[r2SCAN] Zn3WO5 (P1): net magnetic moment μ = 0.00 μB per atom
[r2SCAN] MoC (P4_2mc): average volume per atom = 10.3 A^3/atom
[r2SCAN] K4Ag3SnF14 (R-3m): density = 3.83 g/cc, energy above the lowest-energy combination of other phases = 43 meV atom⁻¹, E_coh per atom = 3.54 eV/atom
[r2SCAN] Cd4BeO5 (P1): E_f = -1.45 eV/atom